Calculated properties

When Sc6WO12 (R-3, rhombohedral) is calculated with an optimally tuned hybrid (PBE-based, with a spin-orbit correction), the excess of the minimum direct energy gap over Eg as predicted by the optimally tuned hybrid is 0.07 eV.
When Pd3AuGa4 (R3, rhombohedral) is calculated with r2SCAN, the mean formation energy of a set of vacancies is 0.49 eV.